1. TS1 of aqueous Ge-Sn oxidation by H$_2$O$_2$ in the GeSn cluster model GeH$_2$(OH)-SnH$_3$, 3 further explicit waters, etchant at 1 mol/L, multistep oxidation; at this point: Ge-O forms and 2 H transfers: B3LYP-D4/C-PCM Ge(central)–Sn(leaving) bond length 2.626 Å, unsigned wavenumber of the imaginary mode 294 cm⁻¹, d(Ge–O) of the forming bond 2.154 Å, angle between the incoming and leaving groups at the reaction center 91 degrees